Computed values

| Compound | Space group | System | experimental value | Theory | Remark | Result |
|---|---|---|---|---|---|---|
| RuO2 | P4_2/mnm, #136 | - | bulk modulus = 270 GPa (rutile, isothermal) | PET-OMAD-S (machine-learned potential) | - | compression modulus 264 GPa |
| W2TaC3 | P-6m2, #187 | - | - | SevenNet-0 (machine-learned potential) | without LO-TO splitting | highest-frequency Γ mode without LO–TO splitting 646 1/cm |
| Li2GeN2 | I4/mmm, #139 | - | - | PET-MAD-S 1.6 (machine-learned potential) | - | volume 14.6 Å3/atom |
| zinc-blende CdSe | F-43m, #216 | - | density = 5.66 g/cm³ (zinc blende), a = 6.052 Å (cubic) | r²SCAN | - | D_calc 5.496 g/cc; average nearest-neighbor distance ⟨d_NN⟩ 2.658 Å; lattice parameter a 6.138 Å; shortest Cd–X distance (X any atom) 2.658 Å |
| NiAgCu2 | P4/mmm, #123 | - | - | PBEsol | - | Debye temperature from elastic constants 340.3 K |
| Nb | Im-3m | - | - | LDA | - | mean density of states in a window of roughly ±0.2 eV centred on E_F 1.448 states/eV per atom; average Fermi velocity 5.836 10⁵ m/s |
| BeZnS2 | R3m | - | - | LDA | - | volume 16.2 Å3/atom |
| LiBSiO4 | I-4, #82 | at p = 15 GPa | - | LDA | - | computed band-gap energy 7.25 eV |
| ordered Sc0.5Al0.5N | R-3m, #166 | +1.6% equibiaxial strain in (0001) | - | LDA | - | computed band-gap energy 0.64 eV |
| antifluorite Rb2S | Fm-3m, #225 | -1.2% equibiaxial strain in (110) | - | PBEsol | without LO-TO splitting | highest-frequency Γ mode without LO–TO splitting 156 1/cm |
| CuAl | P6_3/mmc, #194 | - | - | PET-OMat-S (machine-learned potential) | - | compression modulus 108 GPa |
| YPtSb | F-43m, #216 | at p = 0.5 GPa | - | PET-OMAD-S (machine-learned potential) | - | average lattice thermal conductivity at room temperature 6.659 W/(m K); average lattice thermal conductivity of the isotopically pure crystal at room temperature 6.687 W/(m K) |
| VFe2Cd | Fm-3m, #225 | - | - | LDA | - | volume 12.3 Å3/atom |
| MoTaC2 | R3m, #160 | - | - | PET-MAD-S 1.6 (machine-learned potential) | - | volume 13.4 Å3/atom |
| ordered Sn0.5Ge0.5O2 | I-4m2, #119 | -1.5% equibiaxial strain in (100) | - | PBEsol on HSE06 bands + SOC | - | isotropically averaged electron mobility μ_e at room temperature 209.3 cm²/(V s); average electron mobility μ_e parallel to the strain plane at room temperature 218.2 cm²/(V s); out-of-plane electron mobility at room temperature under in-plane strain 191.3 cm²/(V s) |
| TiHfC2 | P4/mmm | - | - | PET-OMat-S (machine-learned potential) | - | lowest optical phonon frequency at Γ (imaginary shown as negative) 213.4 1/cm |
| TaSiB2 | R-3m, #166 | - | - | PET-MAD-S 1.6 (machine-learned potential) | without LO-TO splitting | highest-frequency Γ mode without LO–TO splitting 576 1/cm |
| wurtzite BN | - | - | BN (phase not stated): band gap = 6.4 eV (300 K, indirect) | mBJ | - | computed band-gap energy 6.69 eV |
| hexagonal close-packed Ag | - | - | - | SCC-DFTB (tight binding) | - | mean density of states in a window of roughly ±0.2 eV centred on E_F 0.354 states/eV per atom; average Fermi velocity 11.11 10⁵ m/s |
| KNaTe | P4/nmm, #129 | - | - | PBEsol | without LO-TO splitting | highest-frequency Γ mode without LO–TO splitting 189 1/cm |
| rock-salt SrSe | - | - | band gap = 3.81 eV (NaCl type, single crystal, 2 K, indirect, X conduction band to Gamma valence band) | GW (G0W0@PBEsol) | - | computed band-gap energy 3.43 eV |
| TiH2 | P42/mnm | - | - | r²SCAN | - | mean density of states in a window of roughly ±0.2 eV centred on E_F 0.303 states/eV per atom; energy relative to the fluorite phase 208.5 meV per atom |
| NiAs-type PtSn | P63/mmc | at 6 GPa | - | PBEsol | - | compression modulus 178 GPa |
| AlB2-type ScB2 | - | at p = 3 GPa | - | PBE | - | mean density of states in a window of roughly ±0.2 eV centred on E_F 0.306 states/eV per atom; average Fermi velocity 6.010 10⁵ m/s |